Simulation summary

Q: What does optB88-vdW//rev-vdW-DF2 give for surface-bound C₂H₅ on the mixed Al/Rh-terminated (110) plane of RhAl (1.01 nm² of surface per periodic cell) (remark: not checked against measurements)?
A: The mean formation energy per adsorbate (7.9 per nm², against CH4(g) and H2(g)) is 1.69 eV and the mean formation energy per adsorbate (8.9 per nm², against CH4(g) and H2(g)) is 1.90 eV.

Task: estimate the optB88-vdW//rev-vdW-DF2 result for the CH₃O adlayer on the Si-terminated NbSi₂(101̄2) surface (1.53 nm² of surface per periodic cell) (remark: not checked against measurements).
Answer: mean formation energy per adsorbate (0.7 per nm², against CH4(g), H2O(g) and H2(g)) -0.37 eV, mean formation energy per adsorbate (2.6 per nm², against CH4(g), H2O(g) and H2(g)) -0.29 eV and mean formation energy per adsorbate (3.9 per nm², against CH4(g), H2O(g) and H2(g)) -0.22 eV

Task: estimate the r²SCAN+rVV10//rev-vdW-DF2 result for surface-bound N(CH₃)₂ on the mixed Al/Co-terminated (110) plane of CoAl (0.91 nm² of surface per periodic cell) (remark: not checked against measurements; a forced packing, past saturation; the slab's lower magnetic state isn't used).
Answer: mean formation energy per adsorbate (6.6 per nm², against CH4(g), NH3(g) and H2(g)) 2.45 eV

Q: What does optB88-vdW//rev-vdW-DF2 give for NH₂ on Si-terminated t-WSi₂(112) (1.24 nm² of surface per periodic cell) (remark: not checked against measurements; the surface itself rearranges)?
A: The mean formation energy per adsorbate (13.7 per nm², against NH3(g) and H2(g)) is -0.56 eV and the mean formation energy per adsorbate (16.1 per nm², against NH3(g) and H2(g)) is -0.32 eV.

Q: What does optB88-vdW//rev-vdW-DF2 give for an adlayer of PtCp on Pt(111) (1.29 nm² cell) (remark: not checked against measurements; lies above a mixture of thinner and denser layers in rev-vdW-DF2)?
A: The mean formation energy per adsorbate (1.6 per nm², against Pt(s), CH4(g) and H2(g)) is 5.16 eV, the mean formation energy per adsorbate (2.3 per nm², against Pt(s), CH4(g) and H2(g)) is 5.15 eV and the mean formation energy per adsorbate (3.9 per nm², against Pt(s), CH4(g) and H2(g)) is 5.55 eV.

Q: What does optB88-vdW//rev-vdW-DF2 give for (CH₃)₃CN(ads) on W(110) (1.78 nm² of surface per periodic cell) (remark: not checked against measurements)?
A: The mean formation energy per adsorbate (0.6 per nm², against CH4(g), NH3(g) and H2(g)) is 0.49 eV, the mean formation energy per adsorbate (1.1 per nm², against CH4(g), NH3(g) and H2(g)) is 0.44 eV, the mean formation energy per adsorbate (1.7 per nm², against CH4(g), NH3(g) and H2(g)) is 0.43 eV, the mean formation energy per adsorbate (2.2 per nm², against CH4(g), NH3(g) and H2(g)) is 0.40 eV, the mean formation energy per adsorbate (2.8 per nm², against CH4(g), NH3(g) and H2(g)) is 0.55 eV and the mean formation energy per adsorbate (3.4 per nm², against CH4(g), NH3(g) and H2(g)) is 0.75 eV.

Task: estimate the r²SCAN+rVV10//rev-vdW-DF2 result for an adlayer of atomic I on Ir(111) (1.03 nm² cell).
Answer: mean formation energy per adsorbate (1.0 per nm², against I2(g)) -2.31 eV, mean formation energy per adsorbate (1.9 per nm², against I2(g)) -2.26 eV, mean formation energy per adsorbate (2.9 per nm², against I2(g)) -2.22 eV, mean formation energy per adsorbate (3.9 per nm², against I2(g)) -2.18 eV, mean formation energy per adsorbate (4.8 per nm², against I2(g)) -2.08 eV and mean formation energy per adsorbate (5.8 per nm², against I2(g)) -1.97 eV

Q: What does RPBE//rev-vdW-DF2 give for the CN adlayer on the Si-terminated NiSi₂(111) surface (1.15 nm² of surface per periodic cell) (remark: not checked against measurements; the surface itself rearranges; lies above a mixture of thinner and denser layers in rev-vdW-DF2; may be far too high, as forms that rebuild the surface were set aside)?
A: The mean formation energy per adsorbate (11.3 per nm², against CH4(g), NH3(g) and H2(g)) is 3.47 eV and the mean formation energy per adsorbate (14.8 per nm², against CH4(g), NH3(g) and H2(g)) is 3.61 eV.

Task: estimate the optB88-vdW//rev-vdW-DF2 result for an adlayer of NiCp on Ni/Si-terminated NiSi(010) (axes b < a < c) (1.16 nm² cell) (remark: not checked against measurements; the surface itself rearranges).
Answer: mean formation energy per adsorbate (3.5 per nm², against Ni(s), CH4(g) and H2(g)) 4.52 eV

Q: What does optB88-vdW//rev-vdW-DF2 give for a C5H5 adsorbate layer on Al₃Sc(111) terminated by both Al and Sc (2.03 nm² of surface per periodic cell) (remark: not checked against measurements; the surface itself rearranges)?
A: The mean formation energy per adsorbate (3.0 per nm², against CH4(g) and H2(g)) is 4.53 eV and the mean formation energy per adsorbate (3.4 per nm², against CH4(g) and H2(g)) is 4.56 eV.

Q: What does rev-vdW-DF2 give for an adlayer of TiCp on Si-terminated TiSi(210) (axes b < c < a) (1.95 nm² of surface per periodic cell) (remark: not checked against measurements)?
A: The mean formation energy per adsorbate (3.6 per nm², against Ti(s), CH4(g) and H2(g)) is 4.22 eV.

Task: estimate the RPBE//rev-vdW-DF2 result for an adlayer of CH2CHCH2 on Mo(111) (1.2 nm² cell).
Answer: mean formation energy per adsorbate (5.8 per nm², against CH4(g) and H2(g)) 3.55 eV

Q: What does rev-vdW-DF2 give for an atomic N adlayer on the Si-terminated ZrSi₂(021) surface (c < a < b) (0.92 nm² of surface per periodic cell) (remark: not checked against measurements; the surface itself rearranges; lies above a mixture of thinner and denser layers in rev-vdW-DF2)?
A: The mean formation energy per adsorbate (6.6 per nm², against N2(g)) is -1.01 eV, the mean formation energy per adsorbate (8.7 per nm², against N2(g)) is -0.97 eV, the mean formation energy per adsorbate (10.9 per nm², against N2(g)) is -1.05 eV and the mean formation energy per adsorbate (16.4 per nm², against N2(g)) is -1.02 eV.

Q: What does optB88-vdW//rev-vdW-DF2 give for a NH adlayer on the Si-terminated PtSi(011) surface (axes b < a < c) (1.58 nm² of surface per periodic cell) (remark: not checked against measurements; the surface itself rearranges; lies above a mixture of thinner and denser layers in rev-vdW-DF2; may be far too high, as forms that rebuild the surface were set aside)?
A: The mean formation energy per adsorbate (2.5 per nm², against NH3(g) and H2(g)) is 0.32 eV.

Q: What does r²SCAN+rVV10//rev-vdW-DF2 give for an adlayer of SiH3 on Sc/Si-terminated ScSi(010) (axes c < a < b) (1.16 nm² cell) (remark: not checked against measurements; at best metastable in rev-vdW-DF2)?
A: The mean formation energy per adsorbate (8.6 per nm², against SiH4(g) and H2(g)) is -0.30 eV.

Q: What does rev-vdW-DF2 give for C₂H₅(ads) on Cu(111) (0.9 nm² of surface per periodic cell)?
A: The mean formation energy per adsorbate (1.1 per nm², against CH4(g) and H2(g)) is 1.62 eV, the mean formation energy per adsorbate (2.2 per nm², against CH4(g) and H2(g)) is 1.62 eV, the mean formation energy per adsorbate (3.3 per nm², against CH4(g) and H2(g)) is 1.61 eV, the mean formation energy per adsorbate (4.4 per nm², against CH4(g) and H2(g)) is 1.59 eV, the mean formation energy per adsorbate (5.5 per nm², against CH4(g) and H2(g)) is 1.64 eV and the mean formation energy per adsorbate (6.7 per nm², against CH4(g) and H2(g)) is 1.72 eV.

Q: What does r²SCAN+rVV10//rev-vdW-DF2 give for an adlayer of MeCp on Rh(211) (1.78 nm² cell) (remark: not checked against measurements; a forced packing, past saturation; the slab's lower magnetic state isn't used)?
A: The mean formation energy per adsorbate (3.9 per nm², against CH4(g) and H2(g)) is 5.72 eV and the mean formation energy per adsorbate (4.5 per nm², against CH4(g) and H2(g)) is 6.07 eV.

Q: What does RPBE//rev-vdW-DF2 give for an adlayer of atomic F on Co(0001) (0.85 nm² cell) (remark: not checked against measurements)?
A: The mean formation energy per adsorbate (1.2 per nm², against F2(g)) is -2.81 eV, the mean formation energy per adsorbate (4.7 per nm², against F2(g)) is -2.84 eV, the mean formation energy per adsorbate (7.1 per nm², against F2(g)) is -2.82 eV, the mean formation energy per adsorbate (9.4 per nm², against F2(g)) is -2.76 eV, the mean formation energy per adsorbate (11.8 per nm², against F2(g)) is -2.67 eV and the mean formation energy per adsorbate (14.1 per nm², against F2(g)) is -2.56 eV.

Task: estimate the optB88-vdW//rev-vdW-DF2 result for SiF adsorbed on Ru/Si-terminated CsCl-type RuSi(110) (0.97 nm² of surface per periodic cell) (remark: not checked against measurements; the surface itself rearranges; at best metastable in rev-vdW-DF2).
Answer: mean formation energy per adsorbate (14.4 per nm², against HF(g), SiH4(g) and H2(g)) -1.11 eV

Task: estimate the rev-vdW-DF2 result for the CH₃O adlayer on the Si-terminated CoSi₂(111) surface (1.12 nm² of surface per periodic cell) (remark: not checked against measurements).
Answer: mean formation energy per adsorbate (0.9 per nm², against CH4(g), H2O(g) and H2(g)) 0.31 eV

Task: estimate the r²SCAN+rVV10//rev-vdW-DF2 result for an adlayer of TiCp on N/Ti-terminated TiN(100) (1.34 nm² of surface per periodic cell) (remark: not checked against measurements; at best metastable in rev-vdW-DF2; may be too high, as it was run without spin).
Answer: mean formation energy per adsorbate (3.0 per nm², against Ti(s), CH4(g) and H2(g)) 4.97 eV

Q: What does optB88-vdW//rev-vdW-DF2 give for BH(ads) on Ru(101̄1) (0.93 nm² of surface per periodic cell)?
A: The mean formation energy per adsorbate (1.1 per nm², against BH3(g) and H2(g)) is -2.25 eV, the mean formation energy per adsorbate (4.3 per nm², against BH3(g) and H2(g)) is -2.15 eV, the mean formation energy per adsorbate (7.6 per nm², against BH3(g) and H2(g)) is -2.04 eV, the mean formation energy per adsorbate (9.7 per nm², against BH3(g) and H2(g)) is -1.95 eV, the mean formation energy per adsorbate (11.9 per nm², against BH3(g) and H2(g)) is -1.90 eV and the mean formation energy per adsorbate (15.1 per nm², against BH3(g) and H2(g)) is -1.85 eV.

Q: What does optB88-vdW//rev-vdW-DF2 give for an adlayer of CH on Al-terminated θ-CuAl2(001) (1.46 nm² cell) (remark: not checked against measurements; the surface itself rearranges)?
A: The mean formation energy per adsorbate (9.6 per nm², against CH4(g) and H2(g)) is 0.91 eV.

Q: What does rev-vdW-DF2 give for SiCl(ads) on Ni(111) (0.85 nm² of surface per periodic cell) (remark: not checked against measurements)?
A: The mean formation energy per adsorbate (1.2 per nm², against SiH4(g), HCl(g) and H2(g)) is -2.25 eV, the mean formation energy per adsorbate (3.5 per nm², against SiH4(g), HCl(g) and H2(g)) is -2.26 eV, the mean formation energy per adsorbate (4.7 per nm², against SiH4(g), HCl(g) and H2(g)) is -2.28 eV, the mean formation energy per adsorbate (5.9 per nm², against SiH4(g), HCl(g) and H2(g)) is -2.27 eV, the mean formation energy per adsorbate (7.1 per nm², against SiH4(g), HCl(g) and H2(g)) is -2.26 eV and the mean formation energy per adsorbate (8.3 per nm², against SiH4(g), HCl(g) and H2(g)) is -2.23 eV.